First-principles data

crystal, system, theory, P 3p share of the orbital emptied by vertical ionization [%], H 1s share of the orbital emptied by vertical ionization [%], C 2p share of the orbital emptied by vertical ionization [%], P 3s share of the orbital emptied by vertical ionization [%], Si 3p share of the orbital emptied by vertical ionization [%], root-mean-square radius of the orbital emptied by vertical ionization [Å]
gaseous PMe2(SiMe3), name: dimethyl(trimethylsilyl)phosphine, ωB97M-V//ωB97X-D3(BJ), 68, 9, 8, 8, 5, 1.8